* Cu2GaLa in No. 166: HSE06 elastic Debye temperature θD 254.6 K
* La3YAs4 in Cmmm: GGA-PBEsol elastic Debye temperature θD 294.7 K
* Bi2Li4Sr in No. 166: GGA-PBEsol elastic Debye temperature θD 240.6 K
* CuPd2Pt in No. 123: HSE06 elastic Debye temperature θD 259.4 K
* Ga2InLuN4 in No. 156: GGA-PBEsol elastic Debye temperature θD 383.9 K
* ordered RhSn1.5Si0.5 in No. 42: GGA-PBEsol elastic Debye temperature θD 313.7 K
* CaSe2Zn in No. 166: HSE06 elastic Debye temperature θD 220.7 K
* CuIr2Mo in No. 139: GGA-PBEsol elastic Debye temperature θD 390.1 K
* AsBaGe3Sr3 in No. 25: GGA-PBEsol elastic Debye temperature θD 238.7 K
* YLaSi2 in Pmc21: GGA-PBEsol elastic Debye temperature θD 375.7 K
* Al2As4MgSn in No. 121: GGA-PBEsol elastic Debye temperature θD 300.2 K
* GeNiTi in No. 189: HSE06 elastic Debye temperature θD 476.3 K
* CdPd2Pt in No. 123: GGA-PBEsol elastic Debye temperature θD 249.9 K
* BeCd2HgS4 in No. 160: GGA-PBEsol elastic Debye temperature θD 219.6 K
* ordered Mg0.25Cd0.25Zn0.5 in No. 119: GGA-PBEsol elastic Debye temperature θD 169.7 K
* ordered In0.75Al0.25Sb0.75As0.25 in No. 25: PET-OMat-S (machine-learned potential) elastic Debye temperature θD 216.1 K
* P2ScZr in No. 123: GGA-PBEsol elastic Debye temperature θD 517.1 K
* Ba4IPTe2 in No. 139: GGA-PBEsol elastic Debye temperature θD 176.7 K
* CuIrN2Sr2 in No. 47: HSE06 elastic Debye temperature θD 341.6 K
* CdGeIn2O6 in No. 148: GGA-PBEsol elastic Debye temperature θD 435.8 K
* YAlO3 (yttrium monoaluminate) in No. 156: GGA-PBEsol elastic Debye temperature θD 415.4 K
* TiAlC2 in P4/mmm: GGA-PBEsol elastic Debye temperature θD 797.3 K
* BiCuLi2S4 in No. 121: GGA-PBEsol elastic Debye temperature θD 217.9 K
* AlCoMnRu in No. 216: r²SCAN elastic Debye temperature θD 484.9 K